Calculated properties

compound	system	functional	remark	reaction energy of the ligand's uptake [eV]
chlorinated m-HfO2(-111) with 9.2 Cl/nm²	reaction Hf* + Cl* + Hhfac(g) → Hf(hfac)* + HCl(g) at a top Hf atom (originally bonded to 4 O and 3 Cl), 1.31 nm² cell	r²SCAN+rVV10	not checked against measurements; includes the strain of a crowded layer; may include a rearrangement of the surface	-0.83
amorphous Al2O3 with 7.2 F per nm²	reaction Al(acac)* + F* + Hacac(g) → Al(acac)2* + HF(g) at a top Al atom (originally bonded to 2 O and 2 F), 1.11 nm² cell	ωB97M-V//r²SCAN+rVV10	not checked against measurements; crowded by its periodic images; one patch of a glass that a learned potential made; the surface is metastable, as it has a lower form	-0.19
non-crystalline AlF3	reaction AlBr* + F* + SiBr4(g) → AlBr2* + SiFBr3(g) at a top Al atom (originally bonded to 5 F), 1.39 nm² cell	rev-vdW-DF2//r²SCAN+rVV10	not checked against measurements; one site of one small amorphous model	0.00